Simulation summary

r²SCAN run on LiCu3 (space group Pmmn), (100) surface finished: surface energy = 1.21 J/m2
r2SCAN+rVV10 run on Ba1 Ir1 Sr1 (space group P2₁/m, #11), (104̄) facet finished: surface energy = 0.41 J/m2
r²SCAN run on O6 Pd1 Zn4 (space group C2/m, #12), (110) facet finished: surface energy = 0.77 J/m2
r²SCAN run on As4 Ba4 Sr1 (space group Cmce, #64), (001) facet finished: adsorption energy of whole NH3 in r2SCAN = -0.67 eV
HSE06 run on Ag1 Al1 B1 Li1 S4 (space group I4̄, #82) finished: calculated least direct gap = 3.85 eV
HSE06 run on Fe1 O10 Ta1 Ti3 (space group Imma, #74) finished: largest atomic moment = 3.88 μB, magnetisation = 0.00 T
r²SCAN run on MgNiGa5 (space group P4/mmm) finished: calculated band gap = 0.00 eV
r²SCAN run on B1 C1 Nd1 S1 (space group Cmce, #64) finished: bulk modulus = 127 GPa
r2SCAN+U run on Ni2 O7 Tm2 (space group Fd3̄m, #227) finished: bulk modulus = 220 GPa
r2SCAN+U run on Mn1 Ni9 O10 (space group C2/m, #12) finished: magnetic moment = 0.15 μB/atom
HSE06 run on Ge5 K1 P7 (space group P2/m, #10) finished: calculated band gap = 0.78 eV
r²SCAN run on C1 Si1 (space group P6̄m2, #187) finished: density = 3.17 g/cm³, energy above competing phases = 104 meV/atom, cohesive energy = 6.34 eV/atom [experiment: C1 Si1 (zincblende, F-43m): cohesive energy 6.15 eV per atom; C1 Si1 (α (6H), P63mc): density 3.2 g/cm³]
r²SCAN run on As5 B8 P2 Sb1 (space group Pm, #6), (010) facet finished: surface energy = 1.28 J/m2
HSE06 run on Al1 Cu1 S1 Te1 (space group Pmc2₁, #26) finished: calculated band gap = 1.10 eV
a search for surface states (r2SCAN) run on chalcopyrite ZnSiAs₂ (space group I4̄2d, #122) (remark: may differ on a face or cut of like energy) finished: calculated reach of empty surface states into the gap = 0.75 eV, calculated reach of filled surface states into the gap = 0.00 eV, calculated part of the gap that surface states fill = 0.75 eV
r²SCAN run on La4Bi2MgO4 (space group I4/mmm) finished: shear modulus = 39 GPa, Young's modulus = 101 GPa